HSE06 run on Au2PdZn6 (C2/m) finished: DOS near E_F (about ±0.2 eV) = 0.172 states/eV per atom
r2SCAN run on Ca2LaO6Ta (R-3), Mo_Ta, 1 of 7 replaced finished: cell length a = 5.928 Å, c-axis lattice parameter = 14.20 Å, average nearest-neighbor distance at the 6-coordinate dopant site = 1.982 Å, per-atom volume change ΔV/V_0 = -0.334 %
r2SCAN+SOC run on PuRu2Si2 (I4/mmm), (100) surface, 4.1 Å film (remark: doubtful: it includes the strain energy of another functional's geometry) finished: E_surf = 2.2 J/m2
DD-r2SCANH run on As2Ba2MnO8 (P-1) finished: calculated largest spacing between adjacent energy levels near the Fermi level = 5.266 eV, calculated gap between the highest occupied and lowest unoccupied levels = 5.266 eV, largest local spin magnetic moment μ_spin = 4.406 μ_B
r2SCAN run on AgNi2Sn (010) (Ama2), 9.6-Å-thick slab finished: E_surf = 1.0 J/m2
r2SCAN run on Al5Co4Pd (110) (P4/mmm), 7.9-Å-thick slab finished: E_surf = 2.3 J/m2
MACE-MPA-0 (machine-learned potential) run on AuCo8 (I4/mmm) (remark: without LO-TO splitting) finished: top zone-centre optical mode = 226 cm-1
HSE06 run on CdO4TiTl2 (I-4) finished: absorption edge at α = 10 μm⁻¹ = 3.553 eV, reflectance (589 nm) = 13.87 %, refractive index at 589 nm = 2.187, extinction coefficient k at 589 nm = 0.000, refractive index at 193 nm = 2.233, extinction coefficient k at 193 nm = 1.000
v2-sregTM run on Ta2O5 (tantalum pentoxide) (Cmmm), C_O (site 1 of 3), 1 of 20 replaced finished: net magnetic moment of the simulation cell (spin only) = 2.008 μ_B, largest local spin magnetic moment μ_spin = 0.704 μ_B
PBEsol run on orthorhombic CoO3Yb (100), 10.8-Å-thick slab (remark: 4f levels left out) finished: E_vac − E_CBM = 4.9 eV
r2SCAN+rVV10 run on Cl2Co2O3Te (P2_1/m), two-dimensional structure, 2 monolayers finished: E_vac − E_CBM = 5.9 eV
r2SCAN run on Hf4MoSi4Ti (P4/m) finished: atomic volume = 17 A^3/atom
HSE06 run on Na2PtS2 (Immm), (100) surface, 10.6 Å film (remark: doubtful) finished: E_vac − E_F = 4.4 eV
vdW-DF run on CoCu4In6Ir (C2/m) finished: DOS near E_F (about ±0.4 eV) = 0.373 states/eV per atom
HSE06 run on Ga2Ta3Zr (110) (Fmm2), 6.7-Å-thick slab (remark: doubtful: it includes the strain energy of another functional's geometry) finished: E_surf = 2.4 J/m2
r2SCAN+rVV10 run on Mo2Se6Zr (P-31c) (remark: doubtful: it includes the strain energy of another functional's geometry) finished: formation enthalpy = -0.8 eV/atom
HSE06 run on NiPd2Sc4Zn (R-3m) finished: DOS near E_F (about ±0.2 eV) = 0.583 states/eV per atom
r2SCAN+SOC run on CuLaO3 (R-3c), Hg_Cu, 1 of 8 replaced finished: DOS near E_F (about ±0.4 eV) = 0.250 states/eV per atom
r2SCAN+D3(BJ)-ATM run on MgLa2Al (P4/mmm), (110) surface, 8.0 Å film finished: E_surf = 1.0 J/m2
PBEsol run on SnTe4Zr, two-dimensional structure finished: DOS near E_F (about ±0.4 eV) = 0.429 states/eV per atom
rev-vdW-DF2 run on Pt2Si (I4/mmm), Sn substituting for Pt, 1 in 16 (remark: doubtful: it includes the strain energy of another functional's geometry) finished: ΔE_sub = 2.9 eV
WC run on Ba2PdPt (P2_1/m) finished: calculated band-gap energy = 0.0 eV
r2SCAN run on Al2In5NP6 (Cm) finished: formation enthalpy = -0.4 eV/atom
BEEF-vdW run on Cu2RhZn5 (C2/m), neutral Zn_Rh, 32-atom supercell finished: DOS near E_F (about ±0.4 eV) = 0.284 states/eV per atom